Within PBEsol on rescaled r2SCAN geometries, the Cl-O pair (Cl on Mo's site and interstitial O) in Mo (Im-3m) (108-site supercell) (remark: not checked against measurements; the interaction reaches far, so further shells and periodic images may matter) is found to have a binding energy (of the most stable configuration found, positive if they attract) of 1.924 eV.
Within RPBE on rescaled r2SCAN geometries, the Rh-F pair (Rh on Cu's site and F on Cu's site) in Cu (Fm-3m) (108-site supercell, 2.97 Å apart, on lattice sites 2.53 Å apart, sharing no host neighbours) (remark: the same calculation in r2SCAN missed its lab check on indium's pairs in Cu and Ag) is found to have a binding energy (positive if they attract) of -0.144 eV.
The C-O interstitial pair in Ru (P63/mmc) (96-site supercell, C–O distance 2.46 Å, 2 shared host neighbors, C coordinated by 6 Ru and O by 4 Ru) was studied in RPBE on rescaled r2SCAN geometries (remark: not checked against measurements; may not be converged with the cell's size), where its binding energy (positive if they attract) equals -0.261 eV.